{"compound": "bare Ru(0001) slab", "system": "reaction TiCl4 → TiCl3* + Cl*, slab cell with a surface area of 1.01 nm²", "method": "r2SCAN+rVV10", "remark": "other bonds change too", "dTS(Ti–Cl) of the bond cleaved in the reaction [Å]": 3.26, "lower bound on ν_imag of the transition state [cm-1]": 80, "ΔZPE‡ relative to the separated reactants [eV]": -0.01}
{"compound": "Ti(0001) whose terrace holds 0.8 Cl atoms per nm²", "system": "etch step *Ti + *Cl → TiCl(g) (the Ti is an adatom, and takes Cl from the terrace), A = 1.19 nm² per surface cell", "method": "r2SCAN+rVV10", "remark": "r2SCAN+rVV10's magnetism here may be an artefact; the saddle may be that of another motion", "titanium-chlorine distance in the transition-state geometry, for the bond that forms [Å]": 3.99, "r‡(Ti-Cl), shorter of two cleaved bonds [Å]": 2.44, "Ti-Cl distance at the transition state, a bond that the reaction breaks, longer of two [Å]": 3.15, "minimum possible magnitude of the TS imaginary frequency [cm-1]": 77}
{"compound": "TiN(111), with a full layer of O in the places of the next N, and H on one O in three", "system": "etch step *Ti + *OH + HCl(g) → *Ti-Cl + H2O(g) (HCl turning OH into H2O), 0.93 nm² cell", "method": "r2SCAN+rVV10", "remark": "a structure isn't fully relaxed", "titanium-chlorine distance in the transition-state geometry, for the bond that forms [Å]": 2.41, "oxygen-hydrogen distance in the transition-state geometry, for the bond that forms [Å]": 0.98, "Cl-H separation at the saddle point (bond broken in the reaction) [Å]": 2.75, "length of the shortest of 3 scissile O-Ti bonds in the transition-state geometry [Å]": 2.33, "O–Ti separation at the saddle point (longest of 3 bonds broken in the reaction) [Å]": 2.75, "minimum possible magnitude of the TS imaginary frequency [cm-1]": 89}
{"compound": "Mo(110) with a 0.5 ML p(2×1) O overlayer in threefold hollow sites", "system": "reaction TiCl4 → TiCl3* + Cl* (dissociative adsorption), lateral cell area of 1.12 nm²", "method": "r2SCAN+rVV10", "remark": "the saddle covers only a later part of the step", "TS bond length of the Ti–Cl bond that is cleaved [Å]": 3.09, "lower bound on ν_imag at the transition state [cm-1]": 25}